DFT results

With RPBE ΔSCF on r²SCAN+rVV10 geometries, we obtain for a surface Ir atom (bonded to 9 Ir, and to O of the adsorbate; 0.1 Å above the adsorbate-free surface's top heavy atom) beside intact adsorbed EtOH on pristine Ir(111) (coverage 0.98 per nm²) a core-level Ir 4f7/2 binding energy (from the Fermi level, calibrated to one measured line) of 60.62 eV and a core-level Ir 4f7/2 binding-energy shift (relative to the substrate's own line) of -0.19 eV.